Simulation summary

crystal & symmetry & system & functional & result \\
\hline
MgHg$_6$Te$_7$ & R3m & [0001] axis strained uniaxially by -1.6% & DFT-r2SCAN & volume per atom 35.0 Å³ per atom \\
TlCoF$_6$ & R$\bar{3}$ & - & DFT-HSE06 & largest on-site spin moment 3.320 Bohr magnetons \\
MnCo2Al & Fm-3m & - & AM05 & average DOS within approximately ±0.2 eV of the Fermi level 0.546 states/eV per atom; ⟨v$_F$⟩ 1.567 10⁵ m/s; electron spin polarization in an energy window around E$_F$ 80.84 %; largest on-site spin moment 2.599 Bohr magnetons \\
Sc$_2$CF$_2$ & P$\bar{3}$m1 & - & RPA@r2SCAN & formation energy -2.62 eV per atom \\